Relaxed structures from a DFT study of Ge at the coincidence interface of Mo(110) with Ru(0001)

They can include metastable forms and reference structures, such as a clean host or a free molecule. Learned potentials proposed many of the starting structures, and made any amorphous part.

A periodic cell (GeMo89Ru64), relaxed in r2SCAN with the first 31 atoms held:
154
Lattice="-5.4571 -7.7175 0 11.8238 -2.5725 0 -0.0549 -0.0776 21.9907" pbc="T T T"
Ru -0.762 -8.306 18.39
Ru -5.352 -7.652 18.4
Ru 6.519 -7.525 18.443
Ru 1.784 -7.045 18.424
Ru 4.373 -6.079 18.427
Ru -0.421 -5.485 18.424
Ru 6.842 -4.699 18.4
Ru 9.372 -3.754 18.443
Ru 4.514 -3.25 18.439
Ru -0.374 -2.723 18.427
Ru 2.247 -1.646 18.439
Ru 4.053 -8.742 18.524
Ru -2.884 -6.584 18.488
Ru 9.046 -6.485 18.524
Ru 7.026 -2.016 18.488
Ru 2.083 -4.283 18.559
Mo -3.232 -7.916 20.695
Mo 2.267 -7.928 20.73
Mo 4.991 -7.882 20.741
Mo 7.729 -7.918 20.704
Mo -0.415 -7.815 20.73
Mo 1.317 -5.367 20.724
Mo 6.768 -5.431 20.709
Mo -1.415 -5.324 20.73
Mo 4.039 -5.251 20.724
Mo 9.545 -5.314 20.741
Mo 0.518 -2.761 20.724
Mo 5.887 -2.788 20.695
Mo 11.262 -2.821 20.709
Mo 3.181 -2.73 20.727
Mo 8.598 -2.744 20.704
Mo -2.248 -6.537 0.949
Mo 1.394 -9.113 0.951
Mo 4.118 -9.118 0.958
Mo 6.847 -9.121 0.951
Mo 0.493 -6.534 0.977
Mo 3.21 -6.531 0.966
Mo 5.939 -6.545 0.966
Mo 8.661 -6.542 0.955
Mo -0.418 -3.966 0.965
Mo 2.307 -3.959 0.971
Mo 5.035 -3.963 0.952
Mo 7.752 -3.973 0.954
Mo 10.484 -3.971 0.964
Mo 1.396 -1.387 0.955
Mo 4.13 -1.384 0.953
Mo -3.152 -7.822 3.186
Mo -0.425 -7.815 3.185
Mo 2.307 -7.822 3.186
Mo 5.029 -7.822 3.184
Mo 7.759 -7.826 3.184
Mo 9.581 -5.25 3.187
Mo -1.336 -5.245 3.176
Mo 1.396 -5.243 3.192
Mo 4.125 -5.243 3.185
Mo 6.844 -5.249 3.179
Mo 0.487 -2.669 3.186
Mo 3.217 -2.67 3.183
Mo 5.938 -2.673 3.187
Mo 8.666 -2.678 3.182
Mo 11.393 -2.679 3.175
Mo 1.394 -9.101 5.41
Mo 4.13 -9.109 5.417
Mo 6.85 -9.104 5.406
Mo -2.242 -6.528 5.409
Mo 0.485 -6.527 5.412
Mo 3.215 -6.524 5.414
Mo 5.937 -6.53 5.411
Mo 8.668 -6.529 5.405
Mo -0.425 -3.958 5.41
Mo 2.308 -3.953 5.42
Mo 7.753 -3.956 5.408
Mo 10.486 -3.959 5.412
Mo 5.022 -3.948 5.426
Mo 1.394 -1.382 5.402
Mo 4.125 -1.381 5.423
Mo -3.141 -7.798 7.636
Mo -0.414 -7.802 7.623
Mo 2.31 -7.806 7.638
Mo 5.025 -7.811 7.621
Mo 7.761 -7.812 7.623
Mo -1.331 -5.227 7.628
Mo 1.405 -5.229 7.635
Mo 6.848 -5.25 7.634
Mo 9.569 -5.241 7.619
Mo 0.475 -2.67 7.634
Mo 5.943 -2.667 7.649
Mo 8.655 -2.663 7.63
Mo 4.129 -5.239 7.651
Mo 11.411 -2.681 7.656
Mo 3.198 -2.636 7.681
Mo 6.854 -9.101 9.817
Mo 0.463 -6.546 9.834
Mo 7.729 -3.972 9.843
Mo 1.421 -9.14 9.872
Mo 4.144 -9.061 9.864
Mo 5.974 -6.632 9.86
Mo -2.283 -6.496 9.857
Mo 3.214 -6.464 9.878
Mo 8.703 -6.503 9.861
Mo 2.31 -3.973 9.883
Mo 4.999 -3.954 9.889
Mo 10.345 -3.963 9.865
Mo -0.364 -3.907 9.869
Ge 1.36 -1.423 9.852
Mo 4.212 -1.268 9.87
Ru 8.067 -7.769 12.024
Ru 8.627 -2.368 12.022
Ru -3.87 -7.885 12.059
Ru 1.159 -5.612 12.059
Ru 3.641 -4.592 12.141
Ru 6.183 -3.376 12.111
Ru 1.289 -2.897 12.121
Ru 5.667 -8.882 12.151
Ru 0.813 -8.305 12.152
Ru 3.379 -7.361 12.166
Ru -1.296 -6.827 12.151
Ru 5.851 -6.009 12.196
Ru 8.381 -5.019 12.156
Ru -1.25 -4.099 12.162
Ru 3.785 -1.947 12.162
Ru -0.852 -1.31 12.205
Ru -0.732 -8.273 14.244
Ru -5.438 -7.697 14.244
Ru 6.558 -7.55 14.243
Ru 1.798 -7.076 14.235
Ru -2.948 -6.602 14.216
Ru -0.452 -5.492 14.227
Ru 9.339 -3.727 14.242
Ru 7.042 -2.07 14.245
Ru 2.215 -1.627 14.237
Ru 4.069 -8.749 14.286
Ru 9.04 -6.483 14.282
Ru 4.291 -6.007 14.262
Ru 6.835 -4.805 14.263
Ru 2.039 -4.327 14.254
Ru 4.551 -3.287 14.259
Ru -0.27 -2.784 14.252
Ru 5.65 -8.846 16.338
Ru 0.873 -8.363 16.333
Ru -3.829 -7.888 16.295
Ru 8.14 -7.765 16.314
Ru -1.363 -6.787 16.324
Ru 5.913 -6.093 16.343
Ru 1.144 -5.61 16.294
Ru 8.424 -5.02 16.341
Ru 3.622 -4.564 16.337
Ru -1.179 -4.074 16.344
Ru 6.12 -3.343 16.306
Ru 1.307 -2.919 16.333
Ru 8.614 -2.307 16.32
Ru 3.804 -1.845 16.303
Ru -0.897 -1.277 16.332
Ru 3.368 -7.293 16.351

A periodic cell (GeMo89Ru64), relaxed in r2SCAN with the first 31 atoms held:
154
Lattice="-5.4571 -7.7175 0 11.8238 -2.5725 0 -0.0549 -0.0776 21.9907" pbc="T T T"
Ru -0.762 -8.306 18.39
Ru -5.352 -7.652 18.4
Ru 6.519 -7.525 18.443
Ru 1.784 -7.045 18.424
Ru 4.373 -6.079 18.427
Ru -0.421 -5.485 18.424
Ru 6.842 -4.699 18.4
Ru 9.372 -3.754 18.443
Ru 4.514 -3.25 18.439
Ru -0.374 -2.723 18.427
Ru 2.247 -1.646 18.439
Ru 4.053 -8.742 18.524
Ru -2.884 -6.584 18.488
Ru 9.046 -6.485 18.524
Ru 7.026 -2.016 18.488
Ru 2.083 -4.283 18.559
Mo -3.232 -7.916 20.695
Mo 2.267 -7.928 20.73
Mo 4.991 -7.882 20.741
Mo 7.729 -7.918 20.704
Mo -0.415 -7.815 20.73
Mo 1.317 -5.367 20.724
Mo 6.768 -5.431 20.709
Mo -1.415 -5.324 20.73
Mo 4.039 -5.251 20.724
Mo 9.545 -5.314 20.741
Mo 0.518 -2.761 20.724
Mo 5.887 -2.788 20.695
Mo 11.262 -2.821 20.709
Mo 3.181 -2.73 20.727
Mo 8.598 -2.744 20.704
Mo -2.249 -6.543 0.949
Mo 1.395 -9.118 0.95
Mo 4.118 -9.123 0.958
Mo 6.846 -9.127 0.955
Mo 5.939 -6.551 0.965
Mo 0.489 -6.537 0.982
Mo 3.209 -6.537 0.965
Mo 8.664 -6.549 0.959
Mo -0.415 -3.973 0.963
Mo 2.307 -3.963 0.971
Mo 5.036 -3.969 0.954
Mo 7.75 -3.977 0.95
Mo 10.482 -3.977 0.966
Mo 1.395 -1.392 0.954
Mo 4.129 -1.389 0.952
Mo -3.152 -7.833 3.187
Mo -0.426 -7.826 3.183
Mo 2.305 -7.832 3.185
Mo 5.027 -7.831 3.184
Mo 7.758 -7.835 3.185
Mo -1.34 -5.255 3.186
Mo 1.397 -5.256 3.191
Mo 4.125 -5.255 3.185
Mo 6.85 -5.264 3.18
Mo 9.58 -5.259 3.178
Mo 0.485 -2.68 3.188
Mo 3.215 -2.68 3.186
Mo 5.936 -2.683 3.187
Mo 8.667 -2.69 3.183
Mo 11.395 -2.688 3.18
Mo 1.39 -9.117 5.407
Mo 4.122 -9.119 5.407
Mo 6.847 -9.122 5.404
Mo -2.245 -6.546 5.415
Mo 0.484 -6.542 5.41
Mo 3.219 -6.545 5.426
Mo 5.936 -6.545 5.412
Mo 8.669 -6.547 5.411
Mo -0.423 -3.97 5.416
Mo 2.307 -3.967 5.417
Mo 5.032 -3.972 5.414
Mo 7.754 -3.974 5.41
Mo 10.483 -3.979 5.412
Mo 1.391 -1.398 5.414
Mo 4.116 -1.39 5.433
Mo -0.415 -7.828 7.618
Mo 2.299 -7.825 7.633
Mo 5.039 -7.843 7.629
Mo 7.764 -7.822 7.617
Mo -1.33 -5.251 7.634
Mo 6.848 -5.267 7.636
Mo 9.58 -5.26 7.619
Mo 1.399 -5.247 7.64
Mo 4.122 -5.25 7.647
Mo 0.489 -2.686 7.644
Mo 8.655 -2.685 7.623
Mo 11.386 -2.701 7.639
Mo -3.178 -7.816 7.662
Mo 3.224 -2.68 7.652
Mo 5.942 -2.687 7.652
Mo 4.11 -9.078 9.836
Mo 0.462 -6.574 9.833
Mo 5.953 -6.646 9.849
Mo 7.749 -3.993 9.845
Mo 10.385 -3.997 9.848
Mo 1.421 -9.173 9.874
Ge 6.869 -9.185 9.861
Mo -2.259 -6.534 9.859
Mo 3.229 -6.495 9.867
Mo 8.707 -6.528 9.867
Mo 2.303 -3.98 9.897
Mo 5.024 -4.005 9.891
Mo -0.369 -3.946 9.876
Mo 1.392 -1.45 9.883
Mo 4.173 -1.299 9.852
Ru 1.152 -5.585 12.039
Ru 8.632 -2.353 12.037
Ru 5.662 -8.862 12.108
Ru -3.88 -7.847 12.093
Ru 8.112 -7.735 12.062
Ru -1.295 -6.821 12.149
Ru 3.642 -4.584 12.142
Ru 6.174 -3.358 12.102
Ru 1.277 -2.913 12.146
Ru 3.75 -1.925 12.15
Ru 0.815 -8.306 12.15
Ru 3.388 -7.35 12.161
Ru 5.848 -6.002 12.181
Ru 8.386 -4.999 12.162
Ru -1.234 -4.078 12.169
Ru -0.814 -1.319 12.189
Ru 6.384 -10.256 14.239
Ru -0.731 -8.269 14.236
Ru 6.553 -7.548 14.237
Ru 1.799 -7.065 14.228
Ru -2.937 -6.593 14.243
Ru -0.444 -5.485 14.235
Ru 9.337 -3.719 14.246
Ru 7.047 -2.062 14.244
Ru 2.208 -1.609 14.236
Ru 4.089 -8.746 14.26
Ru 9.034 -6.479 14.267
Ru 4.294 -5.997 14.262
Ru 6.832 -4.792 14.258
Ru 2.05 -4.331 14.273
Ru 4.55 -3.272 14.254
Ru -0.272 -2.773 14.261
Ru 5.65 -8.841 16.339
Ru 0.873 -8.359 16.33
Ru -3.833 -7.881 16.302
Ru 8.138 -7.755 16.316
Ru 3.37 -7.294 16.347
Ru -1.36 -6.784 16.327
Ru 5.916 -6.093 16.335
Ru 1.145 -5.61 16.297
Ru 8.424 -5.017 16.34
Ru 3.626 -4.559 16.34
Ru -1.183 -4.075 16.349
Ru 10.926 -3.839 16.331
Ru 6.121 -3.335 16.304
Ru 1.307 -2.917 16.336
Ru 8.618 -2.297 16.316
Ru 3.804 -1.842 16.306

A slab (GeMo89Ru64), relaxed in r2SCAN with the first 31 atoms held:
154
Lattice="-5.4571 -7.7175 0 11.8238 -2.5725 0 0 0 32.57" pbc="T T F"
Ru -0.761 -8.306 12.695
Ru -5.352 -7.652 12.705
Ru 6.519 -7.525 12.748
Ru 1.785 -7.045 12.729
Ru 4.373 -6.079 12.733
Ru -0.421 -5.485 12.729
Ru 6.843 -4.699 12.705
Ru 9.372 -3.754 12.748
Ru 4.515 -3.25 12.744
Ru -0.373 -2.723 12.733
Ru 2.247 -1.647 12.744
Ru 4.053 -8.742 12.829
Ru -2.884 -6.584 12.793
Ru 9.047 -6.485 12.829
Ru 7.027 -2.016 12.793
Ru 2.083 -4.283 12.865
Mo -3.232 -7.916 15
Mo 2.268 -7.928 15.035
Mo 4.991 -7.882 15.046
Mo 7.729 -7.918 15.009
Mo -0.414 -7.815 15.035
Mo 1.317 -5.367 15.029
Mo 6.769 -5.432 15.014
Mo -1.415 -5.324 15.035
Mo 4.04 -5.251 15.029
Mo 9.545 -5.314 15.046
Mo 0.519 -2.761 15.029
Mo 5.887 -2.788 15
Mo 11.263 -2.821 15.014
Mo 3.182 -2.73 15.032
Mo 8.598 -2.745 15.009
Ru 5.663 -8.871 6.51
Ru 0.883 -8.381 6.509
Ru -3.888 -7.895 6.503
Ru 8.157 -7.739 6.501
Ru 3.387 -7.262 6.51
Ru -1.379 -6.782 6.509
Ru 5.892 -6.13 6.517
Ru 1.119 -5.647 6.506
Ru 8.392 -5.009 6.511
Ru 3.621 -4.538 6.5
Ru -1.158 -4.049 6.509
Ru 10.896 -3.88 6.517
Ru 6.125 -3.401 6.503
Ru 1.332 -2.921 6.5
Ru 8.626 -2.281 6.501
Ru 3.841 -1.797 6.5
Ru 4.069 -8.707 8.543
Ru -0.704 -8.227 8.517
Ru 6.581 -7.568 8.535
Ru 1.802 -7.082 8.523
Ru -2.963 -6.594 8.529
Ru 4.302 -5.973 8.528
Ru -0.461 -5.482 8.523
Ru 6.815 -4.826 8.518
Ru 2.04 -4.347 8.53
Ru -2.748 -3.887 8.543
Ru 9.312 -3.711 8.535
Ru 4.53 -3.246 8.518
Ru -0.249 -2.756 8.528
Ru 11.819 -2.576 8.518
Ru 7.045 -2.095 8.529
Ru 2.246 -1.632 8.517
Ru 5.651 -8.851 10.637
Ru 0.877 -8.367 10.634
Ru -3.838 -7.895 10.604
Ru 8.15 -7.749 10.628
Ru 3.374 -7.273 10.642
Ru -1.365 -6.781 10.634
Ru 5.911 -6.1 10.632
Ru 1.142 -5.615 10.607
Ru 8.411 -5.015 10.636
Ru 3.626 -4.55 10.639
Ru -1.166 -4.063 10.642
Ru 6.111 -3.354 10.604
Ru 1.317 -2.919 10.638
Ru 8.619 -2.291 10.628
Ru 3.819 -1.828 10.597
Ru -0.905 -1.281 10.631
Mo 6.792 -9.201 17.247
Mo -2.299 -6.623 17.236
Mo 5.882 -6.623 17.25
Mo 7.699 -4.056 17.244
Mo 4.982 -4.045 17.249
Mo 1.341 -1.469 17.247
Mo 4.074 -1.465 17.247
Mo 6.797 -1.478 17.244
Mo 4.065 -9.199 17.252
Mo 0.432 -6.615 17.277
Mo 3.156 -6.615 17.259
Mo 8.609 -6.626 17.256
Mo 10.43 -4.051 17.259
Mo -0.473 -4.048 17.258
Mo 2.252 -4.043 17.262
Mo -3.212 -7.906 19.478
Mo -0.479 -7.905 19.469
Mo 2.249 -7.91 19.472
Mo 4.978 -7.908 19.478
Mo 7.704 -7.911 19.458
Mo -1.396 -5.331 19.477
Mo 1.34 -5.335 19.478
Mo 4.067 -5.331 19.472
Mo 6.795 -5.34 19.472
Mo 9.525 -5.332 19.476
Mo 0.434 -2.761 19.471
Mo 3.161 -2.758 19.471
Mo 5.886 -2.762 19.473
Mo 8.608 -2.763 19.47
Mo 11.339 -2.767 19.469
Mo 4.066 -9.189 21.696
Mo 6.797 -9.191 21.706
Mo -2.303 -6.621 21.7
Mo 0.429 -6.62 21.7
Mo 3.157 -6.621 21.704
Mo 5.889 -6.621 21.7
Mo 8.611 -6.621 21.706
Mo -0.478 -4.052 21.698
Mo 2.242 -4.043 21.712
Mo 4.979 -4.048 21.699
Mo 7.704 -4.046 21.699
Mo 10.434 -4.049 21.683
Mo 1.339 -1.474 21.696
Mo 4.066 -1.476 21.704
Mo 6.8 -1.48 21.71
Mo -3.202 -7.91 23.947
Mo -0.479 -7.908 23.946
Mo 2.248 -7.905 23.944
Mo 4.97 -7.902 23.947
Mo -1.384 -5.34 23.945
Mo 1.338 -5.334 23.944
Mo 4.063 -5.333 23.947
Mo 6.787 -5.328 23.948
Mo 9.519 -5.349 23.912
Mo 3.162 -2.761 23.943
Mo 5.881 -2.761 23.946
Mo 11.349 -2.746 23.913
Mo 7.705 -7.906 23.953
Mo 8.646 -2.784 23.95
Mo 0.397 -2.739 23.951
Mo 4.051 -9.178 26.042
Mo -0.464 -4.059 26.042
Mo 7.689 -4.026 26.043
Mo 1.355 -1.499 26.041
Mo 6.78 -9.2 26.062
Mo -2.293 -6.629 26.061
Mo 0.422 -6.631 26.076
Mo 3.164 -6.607 26.073
Mo 5.88 -6.611 26.062
Mo 8.628 -6.612 26.063
Mo 4.964 -4.056 26.081
Mo 2.249 -4.043 26.064
Mo 4.079 -1.465 26.08
Mo 6.79 -1.48 26.063
Ge 10.435 -4.046 26.258

A slab (GeMo90Ru64), relaxed in r2SCAN with the first 31 atoms held:
155
Lattice="-5.4571 -7.7175 0 11.8238 -2.5725 0 0 0 32.57" pbc="T T F"
Ru -0.761 -8.306 12.695
Ru -5.352 -7.652 12.705
Ru 6.519 -7.525 12.748
Ru 1.785 -7.045 12.729
Ru 4.373 -6.079 12.733
Ru -0.421 -5.485 12.729
Ru 6.843 -4.699 12.705
Ru 9.372 -3.754 12.748
Ru 4.515 -3.25 12.744
Ru -0.373 -2.723 12.733
Ru 2.247 -1.647 12.744
Ru 4.053 -8.742 12.829
Ru -2.884 -6.584 12.793
Ru 9.047 -6.485 12.829
Ru 7.027 -2.016 12.793
Ru 2.083 -4.283 12.865
Mo -3.232 -7.916 15
Mo 2.268 -7.928 15.035
Mo 4.991 -7.882 15.046
Mo 7.729 -7.918 15.009
Mo -0.414 -7.815 15.035
Mo 1.317 -5.367 15.029
Mo 6.769 -5.432 15.014
Mo -1.415 -5.324 15.035
Mo 4.04 -5.251 15.029
Mo 9.545 -5.314 15.046
Mo 0.519 -2.761 15.029
Mo 5.887 -2.788 15
Mo 11.263 -2.821 15.014
Mo 3.182 -2.73 15.032
Mo 8.598 -2.745 15.009
Ru 5.663 -8.872 6.511
Ru 0.883 -8.382 6.509
Ru -3.888 -7.897 6.503
Ru 8.157 -7.74 6.501
Ru 3.387 -7.263 6.51
Ru -1.379 -6.783 6.51
Ru 5.892 -6.131 6.517
Ru 1.119 -5.648 6.506
Ru 8.392 -5.01 6.512
Ru 3.622 -4.539 6.5
Ru -1.158 -4.05 6.51
Ru 10.896 -3.881 6.517
Ru 6.125 -3.403 6.503
Ru 1.332 -2.921 6.5
Ru 8.626 -2.282 6.501
Ru 3.841 -1.798 6.5
Ru 4.069 -8.708 8.544
Ru -0.704 -8.228 8.518
Ru 6.582 -7.569 8.536
Ru 1.802 -7.083 8.524
Ru -2.963 -6.595 8.53
Ru 4.302 -5.974 8.529
Ru -0.46 -5.483 8.524
Ru 6.815 -4.827 8.519
Ru 2.04 -4.348 8.531
Ru -2.748 -3.888 8.544
Ru 9.312 -3.712 8.536
Ru 4.531 -3.247 8.519
Ru -0.248 -2.757 8.528
Ru 7.045 -2.096 8.53
Ru 2.246 -1.632 8.518
Ru -0.004 -0.005 8.519
Ru 5.651 -8.851 10.637
Ru 0.877 -8.367 10.634
Ru -3.838 -7.896 10.604
Ru 8.15 -7.75 10.629
Ru 3.374 -7.274 10.642
Ru -1.365 -6.782 10.634
Ru 5.91 -6.1 10.632
Ru 1.142 -5.616 10.608
Ru 8.412 -5.015 10.637
Ru 3.626 -4.55 10.639
Ru -1.166 -4.063 10.642
Ru 6.11 -3.355 10.604
Ru 1.317 -2.92 10.639
Ru 8.619 -2.292 10.628
Ru 3.819 -1.828 10.597
Ru -0.905 -1.281 10.632
Mo 6.792 -9.203 17.245
Mo -2.303 -6.62 17.244
Mo 7.7 -4.057 17.245
Mo 4.982 -4.045 17.247
Mo 1.342 -1.47 17.246
Mo 4.075 -1.466 17.245
Mo 6.798 -1.479 17.243
Mo 4.066 -9.2 17.253
Mo 0.433 -6.617 17.276
Mo 3.155 -6.613 17.258
Mo 5.888 -6.627 17.256
Mo 8.611 -6.626 17.255
Mo 10.431 -4.052 17.254
Mo -0.471 -4.047 17.259
Mo 2.252 -4.042 17.261
Mo -3.206 -7.905 19.473
Mo -0.477 -7.904 19.47
Mo 2.252 -7.911 19.473
Mo 4.977 -7.906 19.471
Mo 7.707 -7.91 19.473
Mo -1.393 -5.333 19.475
Mo 1.339 -5.337 19.482
Mo 4.07 -5.333 19.468
Mo 6.795 -5.34 19.468
Mo 9.524 -5.336 19.477
Mo 0.43 -2.764 19.471
Mo 3.16 -2.757 19.472
Mo 5.889 -2.763 19.472
Mo 8.612 -2.765 19.468
Mo 11.343 -2.768 19.468
Mo 1.338 -9.194 21.698
Mo 4.067 -9.192 21.702
Mo 6.792 -9.188 21.699
Mo -2.296 -6.624 21.702
Mo 0.429 -6.62 21.707
Mo 3.159 -6.622 21.704
Mo 5.887 -6.621 21.7
Mo 8.615 -6.621 21.708
Mo 2.254 -4.054 21.699
Mo 4.983 -4.051 21.701
Mo -0.481 -4.049 21.707
Mo 7.707 -4.049 21.702
Mo 10.429 -4.048 21.697
Mo 1.338 -1.474 21.704
Mo 4.074 -1.479 21.701
Mo -3.215 -7.917 23.923
Mo -0.479 -7.914 23.95
Mo 2.24 -7.901 23.949
Mo 4.973 -7.904 23.944
Mo 7.702 -7.912 23.948
Mo -1.389 -5.335 23.95
Mo 4.073 -5.34 23.943
Mo 0.438 -2.754 23.924
Mo 3.168 -2.769 23.941
Mo 5.894 -2.767 23.942
Mo 8.61 -2.757 23.941
Mo 11.336 -2.756 23.944
Mo 1.344 -5.33 23.951
Mo 6.808 -5.342 23.95
Mo 9.525 -5.331 23.95
Mo 1.342 -1.478 26.031
Mo 1.34 -9.189 26.076
Mo 4.06 -9.184 26.07
Mo 6.779 -9.184 26.065
Mo -2.34 -6.685 26.075
Mo 0.421 -6.618 26.146
Mo 3.152 -6.62 26.074
Mo 5.896 -6.622 26.075
Mo 8.628 -6.622 26.145
Mo 2.267 -4.061 26.068
Mo 4.987 -4.057 26.068
Mo 7.709 -4.054 26.076
Mo -0.439 -3.985 26.077
Mo 10.416 -4.032 26.065
Mo 4.089 -1.493 26.065
Ge -1.39 -5.337 27.951

A slab (GeMo90Ru64), relaxed in r2SCAN with the first 31 atoms held:
155
Lattice="-5.4571 -7.7175 0 11.8238 -2.5725 0 0 0 32.57" pbc="T T F"
Ru -0.761 -8.306 12.695
Ru -5.352 -7.652 12.705
Ru 6.519 -7.525 12.748
Ru 1.785 -7.045 12.729
Ru 4.373 -6.079 12.733
Ru -0.421 -5.485 12.729
Ru 6.843 -4.699 12.705
Ru 9.372 -3.754 12.748
Ru 4.515 -3.25 12.744
Ru -0.373 -2.723 12.733
Ru 2.247 -1.647 12.744
Ru 4.053 -8.742 12.829
Ru -2.884 -6.584 12.793
Ru 9.047 -6.485 12.829
Ru 7.027 -2.016 12.793
Ru 2.083 -4.283 12.865
Mo -3.232 -7.916 15
Mo 2.268 -7.928 15.035
Mo 4.991 -7.882 15.046
Mo 7.729 -7.918 15.009
Mo -0.414 -7.815 15.035
Mo 1.317 -5.367 15.029
Mo 6.769 -5.432 15.014
Mo -1.415 -5.324 15.035
Mo 4.04 -5.251 15.029
Mo 9.545 -5.314 15.046
Mo 0.519 -2.761 15.029
Mo 5.887 -2.788 15
Mo 11.263 -2.821 15.014
Mo 3.182 -2.73 15.032
Mo 8.598 -2.745 15.009
Ge 9.305 -3.694 4.741
Ru 5.678 -8.85 6.513
Ru 0.897 -8.383 6.506
Ru -3.89 -7.913 6.504
Ru 3.378 -7.269 6.51
Ru -1.384 -6.767 6.508
Ru 5.886 -6.122 6.516
Ru 1.116 -5.646 6.509
Ru -3.654 -5.172 6.5
Ru 8.329 -5.121 6.47
Ru 3.639 -4.536 6.498
Ru -1.143 -4.079 6.512
Ru 6.087 -3.392 6.506
Ru 1.33 -2.909 6.499
Ru 8.559 -2.148 6.46
Ru 3.848 -1.805 6.503
Ru -0.795 -1.331 6.472
Ru 4.075 -8.703 8.546
Ru -0.706 -8.221 8.515
Ru 6.585 -7.565 8.534
Ru 1.799 -7.08 8.528
Ru -2.96 -6.598 8.533
Ru 4.299 -5.97 8.533
Ru -0.458 -5.488 8.524
Ru 6.811 -4.82 8.519
Ru 2.048 -4.349 8.53
Ru -2.74 -3.896 8.548
Ru 9.312 -3.716 8.518
Ru 4.526 -3.248 8.521
Ru -0.248 -2.767 8.535
Ru 11.819 -2.571 8.52
Ru 7.033 -2.093 8.54
Ru 2.25 -1.635 8.523
Ru 5.651 -8.852 10.645
Ru 0.874 -8.365 10.636
Ru -3.839 -7.895 10.604
Ru 8.147 -7.749 10.63
Ru 3.375 -7.274 10.642
Ru -1.362 -6.783 10.638
Ru 5.914 -6.101 10.632
Ru 1.143 -5.615 10.61
Ru 8.417 -5.011 10.629
Ru 3.625 -4.549 10.645
Ru -1.171 -4.063 10.65
Ru 10.912 -3.853 10.622
Ru 6.111 -3.353 10.615
Ru 1.318 -2.921 10.64
Ru 8.624 -2.297 10.619
Ru 3.818 -1.827 10.6
Mo 6.792 -9.203 17.245
Mo -2.302 -6.62 17.243
Mo 7.7 -4.057 17.245
Mo 4.982 -4.045 17.247
Mo 1.342 -1.47 17.248
Mo 4.076 -1.465 17.246
Mo 6.799 -1.479 17.244
Mo 4.067 -9.2 17.253
Mo 0.434 -6.617 17.275
Mo 3.157 -6.614 17.258
Mo 5.887 -6.626 17.255
Mo 8.611 -6.625 17.254
Mo 10.431 -4.052 17.256
Mo -0.472 -4.047 17.259
Mo 2.252 -4.043 17.262
Mo -3.208 -7.908 19.474
Mo -0.478 -7.905 19.468
Mo 2.252 -7.911 19.474
Mo 4.978 -7.907 19.474
Mo 7.706 -7.911 19.471
Mo -1.393 -5.333 19.473
Mo 1.339 -5.336 19.479
Mo 4.069 -5.332 19.471
Mo 6.794 -5.339 19.468
Mo 9.526 -5.334 19.474
Mo 0.433 -2.761 19.472
Mo 3.162 -2.759 19.472
Mo 5.888 -2.763 19.474
Mo 8.612 -2.765 19.47
Mo 11.341 -2.766 19.468
Mo 1.338 -9.195 21.7
Mo 4.07 -9.194 21.702
Mo 6.796 -9.193 21.703
Mo -2.298 -6.624 21.7
Mo 0.43 -6.622 21.702
Mo 3.159 -6.622 21.705
Mo 5.886 -6.621 21.701
Mo 8.614 -6.621 21.703
Mo 10.435 -4.05 21.701
Mo -0.48 -4.049 21.705
Mo 2.25 -4.049 21.703
Mo 4.98 -4.049 21.701
Mo 7.707 -4.049 21.703
Mo 1.338 -1.474 21.701
Mo 4.068 -1.477 21.705
Mo -3.208 -7.907 23.945
Mo -0.48 -7.909 23.945
Mo 2.249 -7.908 23.945
Mo 4.978 -7.909 23.946
Mo 7.706 -7.908 23.943
Mo -1.389 -5.335 23.945
Mo 1.34 -5.334 23.947
Mo 4.068 -5.336 23.946
Mo 6.797 -5.335 23.946
Mo 9.524 -5.336 23.945
Mo 0.43 -2.763 23.946
Mo 3.159 -2.763 23.943
Mo 5.888 -2.762 23.946
Mo 8.615 -2.763 23.944
Mo 11.345 -2.762 23.946
Mo 1.34 -9.194 26.068
Mo 4.069 -9.193 26.069
Mo 6.796 -9.193 26.068
Mo -2.299 -6.621 26.067
Mo 0.43 -6.621 26.069
Mo 3.159 -6.621 26.067
Mo 5.888 -6.622 26.068
Mo 8.617 -6.621 26.069
Mo 2.247 -4.051 26.07
Mo -0.479 -4.049 26.067
Mo 4.976 -4.049 26.067
Mo 7.707 -4.05 26.068
Mo 10.434 -4.048 26.068
Mo 1.341 -1.478 26.067
Mo 4.068 -1.476 26.067
